Simulation summary

[r²SCAN+rVV10] hydroxylated α-cristobalite SiO2(101) (single silanols, 4.9 OH/nm²), reaction Mg-O-H* + Sn(NMe2)4 → Mg-O-Sn(NMe2)3* + HNMe2 (next cycle's ligand exchange; following O-H* + MgCp2 → O-Mg(C5H5)* + CpH and then O-Mg(C5H5)* + H2O → O-Mg(OH)* + CpH; the grafted Mg is bonded to two O and one OH of the surface), 1.63 nm² cell (remark: includes a rearrangement of the surface; the reference surface relaxed to a lower form; the starting fragment isn't quite the equation's): ZPE contribution to the adsorption energy of the intact reactant = 0.03 eV
[r²SCAN+rVV10] GaF3(01-12) at its fivefold site, ligand transfer F* + BCl3 → Cl* + BFCl2, which hands Cl to a top Ga atom (originally bonded to 5 F; already with 1 Cl in place of as many F), 2.01 nm² cell: ZPVE correction to the adsorption energy before reaction = 0.03 eV
[r²SCAN+rVV10] Si(100)-(2×1), with one Cl on each dimer atom, etch step FNO(g) → F (held as an anion, near the surface but with no covalent bond to it) + NO (near the surface, with no covalent bond to it), with none of the surface's bonds parted, where the NO is held as a cation (the first reaction of FNO near the Si-Si back bond of (*Si)2(*SiCl)SiCl), 1.18 nm² cell: change in zero-point energy upon adsorption, before reaction = 0.03 eV, ZPE correction to the reaction energy (separated reactants → product) = 0.02 eV
[r²SCAN+rVV10] bare cubic TaN(100), distorted, etch step O2(g) → 2 O (each on 1 Ta) (O2 breaking its O-O bond), 1.54 nm² cell (remark: the ideal slab's distortion is peculiar to this cell): ZPVE correction to the adsorption energy before reaction = 0.07 eV, zero-point energy correction to the reaction energy, from separated reactants to product = 0.07 eV
[r²SCAN+rVV10] chlorine-passivated Si0.5Ge0.5(100)-2×1 surface with a single Cl bonded to every dimer atom, etch step (*Si)2SiCl2 + HCl(g) → (*Si)SiCl3 + *SiH (HCl breaking the Si-Si back bond; once the site has reacted with 1 HCl), at the Si that starts bonded to Cl at 2.06, Cl at 2.07, Si at 2.36 and Si at 2.38 Å, whose 2.38 Å bond breaks, 1.22 nm² cell (remark: includes the strain of a crowded layer; one random arrangement of the alloy): change in zero-point energy upon adsorption, before reaction = 0.01 eV
[r²SCAN+rVV10] hydroxylated alpha-Al2O3 (0001) surface with 15.3 bridging OH groups per square nanometre, reaction CoCp(CO)2 → Co(C5H5)(CO)* + CO (neutral ligand's displacement), 1.37 nm² cell: change in zero-point energy on adsorption, before reaction = 0.03 eV, zero-point energy correction to the reaction energy from the separated reactants to the separated products = -0.08 eV
[r²SCAN+rVV10] β-Si3N4(0001) with respective NH2 and NH surface densities of 6.0 and 6.0 nm⁻², reaction N-Si(SiCl3)Cl2* + NH2 → N-Si(SiCl3)Cl(NH2)* + Cl (ligand's substitution by a radical; following N-H* + Si2Cl6 → N-Si(SiCl3)Cl2* + HCl; the grafted Si is bonded to one NH of the surface; SiCl3 = trichlorosilyl), 1.50 nm² cell (remark: a state is metallic, and so sensitive to the k-mesh; the surface has already gained unpaired spins): ZPE contribution to the adsorption energy of the intact reactant = 0.20 eV
[r²SCAN+rVV10] otherwise clean InP(111)A (2×2), reaction H2(g) + Cl* → H* + HCl(g) (exchange with a surface group; the molecule's H atom bonds to the surface group's Cl atom, and the rest of the molecule stays on the surface) at a surface In atom, a neighbouring P bears H, 1.80 nm² cell (remark: that state lies past the path's highest saddle): change in zero-point energy on adsorption, before reaction = 0.06 eV
[r²SCAN+rVV10] clean In0.5Ga0.5As(110), etch step HBr(g) → Br (on 1 In) + H (on 1 As) (HBr splitting its H-Br bond, starting over In and As), 1.46 nm² cell (remark: the alloy is an ordered stand-in): change in zero-point energy upon adsorption, before reaction = 0.03 eV, ZPE correction to the reaction energy (separated reactants → product) = 0.06 eV
[r²SCAN+rVV10] (0001) surface of LaF3, ligand transfer F* + B(CH3)3 → CH3* + BF(CH3)2, which hands CH3 to a top La atom (originally bonded to 9 F), 1.33 nm² cell: ZPVE correction to the adsorption energy before reaction = 0.09 eV, zero-point energy correction to the reaction energy, from separated reactants to separated products = -0.03 eV
[r²SCAN+rVV10] hydroxylated β-Ga2O3(010), with 5.8 terminal OH and 5.8 bridging OH per nm², reaction O-SnI3* + H2O → O-SnI2(OH)* + HI (co-reactant's ligand exchange; following O-H* + SnI4 → O-SnI3* + HI; the grafted Sn is bonded to one O and two OH of the surface), 1.37 nm² cell: change in zero-point energy on adsorption, before reaction = 0.11 eV, zero-point energy correction to the reaction energy from the separated reactants to the separated products = -0.06 eV
[r²SCAN+rVV10] clean GaN(10-10), etch step SF6(g) → F (on 1 Ga) + SF5 (on 1 N) (SF6 breaking its S-F bond), 0.99 nm² cell: change in zero-point energy upon adsorption, before reaction = 0.01 eV, ZPE correction to the reaction energy (separated reactants → product) = -0.01 eV